According to r2SCAN meta-GGA, an O atom (bonded to 1 In, 1 Ga and 1 Zn; 3.79 Å from the defect) at an O vacancy (charge 0; the missing O was bonded to 1 Ga and 2 Zn; nearest metals Ga at 1.6 Å, Zn at 1.7 Å, Zn at 2.1 Å, Zn at 2.9 Å and Ga at 3.0 Å) in a-InGaZnO4 at a low density of 5.24 g/cm³ (remark: such values missed their lab check; a learned potential made the glass; includes a lasting rearrangement of the glass) has a C_Q(¹⁷O) of 3.69 MHz and a η (EFG) of 0.72.